Within scalar-relativistic PBE0, a two-atom system of uncharged B and S in free space (pair energy minus the sum of the isolated-atom energies, lowest state found) (remark: not checked against measurements) is found to have an interaction energy at a separation of 1.3 Å of -2.452 eV and an interaction energy at a separation of 1.4 Å of -4.652 eV.

a two-atom system of uncharged Cd and Cs in free space (pair energy minus the sum of the isolated-atom energies, lowest state found) was studied in scalar-relativistic Hartree-Fock (remark: not checked against measurements), where its interaction energy at a separation of 0.35 Å equals 9566.8 eV, its interaction energy at a separation of 0.4 Å equals 6688.3 eV, its interaction energy at a separation of 0.45 Å equals 4848.9 eV, its interaction energy at a separation of 0.5 Å equals 3592.3 eV, its interaction energy at a separation of 0.6 Å equals 2032.2 eV and its interaction energy at a separation of 0.7 Å equals 1197.0 eV.

Within scalar-relativistic PBE0, a two-atom system of uncharged Mn and Tl in free space (pair energy minus the sum of the isolated-atom energies, lowest state found) (remark: not checked against measurements) is found to have an interaction energy at a separation of 0.3 Å of 11102.0 eV, an interaction energy at a separation of 0.35 Å of 7342.5 eV, an interaction energy at a separation of 0.4 Å of 4999.0 eV, an interaction energy at a separation of 0.45 Å of 3527.3 eV, an interaction energy at a separation of 0.5 Å of 2557.8 eV and an interaction energy at a separation of 0.6 Å of 1390.3 eV.

Within scalar-relativistic ωB97M-V, a two-atom system of uncharged Be and I in free space (pair energy minus the sum of the isolated-atom energies, lowest state found) (remark: not checked against measurements; the basis may hold a barely bound electron too tightly) is found to have an interaction energy at a separation of 0.3 Å of 1740.3 eV.

Within scalar-relativistic LDA, an isolated pair of neutral H and Al atoms (lowest electronic state found, relative to the separate atoms) (remark: not checked against measurements) is found to have an interaction energy at a separation of 0.05 Å of 2741.8 eV, an interaction energy at a separation of 0.07 Å of 1769.1 eV, an interaction energy at a separation of 0.1 Å of 1072.4 eV, an interaction energy at a separation of 0.125 Å of 762.0 eV, an interaction energy at a separation of 0.15 Å of 564.0 eV and an interaction energy at a separation of 0.2 Å of 335.5 eV.

a two-atom system of uncharged Mg and Se in free space (pair energy minus the sum of the isolated-atom energies, lowest state found) was studied in scalar-relativistic PBE0 (remark: not checked against measurements), where its interaction energy at a separation of 0.2 Å equals 7816.9 eV, its interaction energy at a separation of 0.25 Å equals 4913.2 eV, its interaction energy at a separation of 0.3 Å equals 3216.6 eV, its interaction energy at a separation of 0.35 Å equals 2179.9 eV, its interaction energy at a separation of 0.4 Å equals 1529.1 eV and its interaction energy at a separation of 0.45 Å equals 1109.9 eV.

a two-atom system of uncharged V and Tl in free space (pair energy minus the sum of the isolated-atom energies, lowest state found) was studied in scalar-relativistic Hartree-Fock (remark: not checked against measurements), where its interaction energy at a separation of 0.3 Å equals 10370.0 eV, its interaction energy at a separation of 0.35 Å equals 6926.1 eV, its interaction energy at a separation of 0.4 Å equals 4732.4 eV, its interaction energy at a separation of 0.45 Å equals 3340.6 eV, its interaction energy at a separation of 0.5 Å equals 2429.8 eV and its interaction energy at a separation of 0.6 Å equals 1349.8 eV.

an isolated pair of neutral Ge and Hg atoms (lowest electronic state found, relative to the separate atoms) was studied in scalar-relativistic PBE0 (remark: not checked against measurements), where its interaction energy at a separation of 2.4 Å equals -0.453 eV.

a two-atom system of uncharged Li and Ga in free space (pair energy minus the sum of the isolated-atom energies, lowest state found) was studied in scalar-relativistic Hartree-Fock (remark: not checked against measurements), where its interaction energy at a separation of 1.3 Å equals 7.510 eV, its interaction energy at a separation of 1.4 Å equals 5.468 eV, its interaction energy at a separation of 1.5 Å equals 3.975 eV, its interaction energy at a separation of 1.6 Å equals 2.877 eV, its interaction energy at a separation of 1.8 Å equals 1.495 eV and its interaction energy at a separation of 2 Å equals 0.591 eV.

Within scalar-relativistic PBE0, an isolated pair of neutral Mn atoms (lowest electronic state found, relative to the separate atoms) (remark: not checked against measurements) is found to have an interaction energy at a separation of 0.5 Å of 1073.3 eV, an interaction energy at a separation of 0.6 Å of 536.3 eV, an interaction energy at a separation of 0.7 Å of 285.0 eV, an interaction energy at a separation of 0.8 Å of 160.8 eV, an interaction energy at a separation of 0.9 Å of 92.99 eV and an interaction energy at a separation of 1 Å of 53.93 eV.

Within scalar-relativistic LDA, a two-atom system of uncharged H and Ca in free space (pair energy minus the sum of the isolated-atom energies, lowest state found) (remark: not checked against measurements) is found to have an interaction energy at a separation of 0.6 Å of 41.80 eV, an interaction energy at a separation of 0.7 Å of 25.97 eV, an interaction energy at a separation of 0.8 Å of 16.66 eV, an interaction energy at a separation of 0.9 Å of 10.79 eV, an interaction energy at a separation of 1 Å of 6.880 eV and an interaction energy at a separation of 1.1 Å of 4.126 eV.

an isolated pair of neutral Ga and Hf atoms (lowest electronic state found, relative to the separate atoms) was studied in scalar-relativistic MP2 (remark: not checked against measurements; lacks spin-orbit coupling, which matters here), where its interaction energy at a separation of 1.6 Å equals 11.55 eV, its interaction energy at a separation of 1.8 Å equals 4.543 eV, its interaction energy at a separation of 2 Å equals 1.242 eV, its interaction energy at a separation of 2.2 Å equals -0.612 eV and its interaction energy at a separation of 2.4 Å equals -1.337 eV.

a two-atom system of uncharged Kr and I in free space (pair energy minus the sum of the isolated-atom energies, lowest state found) was studied in scalar-relativistic PBE0 (remark: not checked against measurements), where its interaction energy at a separation of 1.3 Å equals 81.74 eV, its interaction energy at a separation of 1.4 Å equals 57.29 eV, its interaction energy at a separation of 1.5 Å equals 40.36 eV, its interaction energy at a separation of 1.6 Å equals 28.70 eV, its interaction energy at a separation of 1.8 Å equals 14.94 eV and its interaction energy at a separation of 2 Å equals 7.725 eV.

a two-atom system of uncharged Ni and Re in free space (pair energy minus the sum of the isolated-atom energies, lowest state found) was studied in scalar-relativistic Hartree-Fock (remark: not checked against measurements), where its interaction energy at a separation of 0.8 Å equals 408.3 eV and its interaction energy at a separation of 0.9 Å equals 238.6 eV.

Within scalar-relativistic LDA, a two-atom system of uncharged Na and Rb in free space (pair energy minus the sum of the isolated-atom energies, lowest state found) (remark: not checked against measurements) is found to have an interaction energy at a separation of 0.5 Å of 852.5 eV, an interaction energy at a separation of 0.6 Å of 497.7 eV, an interaction energy at a separation of 0.7 Å of 293.2 eV, an interaction energy at a separation of 0.8 Å of 179.5 eV, an interaction energy at a separation of 0.9 Å of 115.9 eV and an interaction energy at a separation of 1 Å of 78.48 eV.

Within scalar-relativistic CCSD(T), a two-atom system of uncharged He and Ba in free space (pair energy minus the sum of the isolated-atom energies, lowest state found) (remark: not checked against measurements) is found to have an interaction energy at a separation of 3.75 Å of 0.067 eV and an interaction energy at a separation of 4 Å of 0.043 eV.

Within scalar-relativistic Hartree-Fock, an isolated pair of neutral Cr and Sb atoms (lowest electronic state found, relative to the separate atoms) (remark: not checked against measurements) is found to have an interaction energy at a separation of 2.2 Å of 1.410 eV and an interaction energy at a separation of 2.4 Å of 0.346 eV.

Within scalar-relativistic MP2, a two-atom system of uncharged Br and Pd in free space (pair energy minus the sum of the isolated-atom energies, lowest state found) (remark: not checked against measurements; less sure, as one determinant describes the pair poorly) is found to have an interaction energy at a separation of 0.5 Å of 2361.8 eV.

a two-atom system of uncharged Ni and W in free space (pair energy minus the sum of the isolated-atom energies, lowest state found) was studied in scalar-relativistic MP2 (remark: not checked against measurements; lacks spin-orbit coupling, which matters here; far from CCSD(T), as second order isn't enough), where its interaction energy at a separation of 1.3 Å equals 24.47 eV, its interaction energy at a separation of 1.4 Å equals 12.60 eV, its interaction energy at a separation of 1.5 Å equals 5.971 eV and its interaction energy at a separation of 1.8 Å equals -2.503 eV.

a two-atom system of uncharged Ar and Mn in free space (pair energy minus the sum of the isolated-atom energies, lowest state found) was studied in scalar-relativistic r2SCAN (remark: not checked against measurements), where its interaction energy at a separation of 3 Å equals 0.184 eV, its interaction energy at a separation of 3.25 Å equals 0.103 eV and its interaction energy at a separation of 3.5 Å equals 0.052 eV.

Within scalar-relativistic Hartree-Fock, a two-atom system of uncharged N and Re in free space (pair energy minus the sum of the isolated-atom energies, lowest state found) (remark: not checked against measurements; lacks spin-orbit coupling, which matters here) is found to have an interaction energy at a separation of 1.4 Å of 2.822 eV and an interaction energy at a separation of 1.5 Å of 1.048 eV.

Within scalar-relativistic MP2, a two-atom system of uncharged Li and Pb in free space (pair energy minus the sum of the isolated-atom energies, lowest state found) (remark: not checked against measurements) is found to have an interaction energy at a separation of 0.4 Å of 797.2 eV, an interaction energy at a separation of 0.45 Å of 578.0 eV, an interaction energy at a separation of 0.5 Å of 429.8 eV and an interaction energy at a separation of 0.6 Å of 253.4 eV.

Within scalar-relativistic Hartree-Fock, a two-atom system of uncharged Ru and Te in free space (pair energy minus the sum of the isolated-atom energies, lowest state found) (remark: not checked against measurements) is found to have an interaction energy at a separation of 0.35 Å of 8768.4 eV, an interaction energy at a separation of 0.4 Å of 6045.4 eV, an interaction energy at a separation of 0.45 Å of 4366.2 eV, an interaction energy at a separation of 0.5 Å of 3252.7 eV, an interaction energy at a separation of 0.6 Å of 1865.7 eV and an interaction energy at a separation of 0.7 Å of 1075.6 eV.

Within scalar-relativistic LDA, an isolated pair of neutral Li and Ca atoms (lowest electronic state found, relative to the separate atoms) (remark: not checked against measurements) is found to have an interaction energy at a separation of 0.07 Å of 7768.6 eV, an interaction energy at a separation of 0.1 Å of 4620.9 eV, an interaction energy at a separation of 0.125 Å of 3264.8 eV, an interaction energy at a separation of 0.15 Å of 2430.5 eV, an interaction energy at a separation of 0.2 Å of 1489.6 eV and an interaction energy at a separation of 0.25 Å of 981.0 eV.